rev-vdW-DF2 gives the band of the bend of SiH bonded to two Cl and Si (the lower in wavenumber of 2 such; one mode per cell) at the reacting site after the step SiH2Cl2(g) → SiHCl2* + H* (at two bonded surface atoms (bare Si and bare Si)) on otherwise hydrogen-terminated Si(110) surface (lateral cell size 1.3 nm²) (remark: the product may have lower forms) a band position (harmonic approximation) of 723 1/cm. r2SCAN+rVV10 predicts that a gain peak (mostly the antisymmetric Si-O stretch of O bonded to two Si) in the infrared difference spectrum (after less before, reacting groups only, field normal to the surface, 20 cm-1 line width) of the step O-H* + SiPh(OMe)3 → O-SiPh(OMe)2* + MeOH on OH-terminated α-cristobalite SiO2(101) with 4.9 single Si-OH groups per nm² (lateral cell size 1.6 nm²) (remark: such values missed their lab check in r2SCAN+rVV10; the product may have lower forms) has a band position (harmonic approximation) of 1162 1/cm.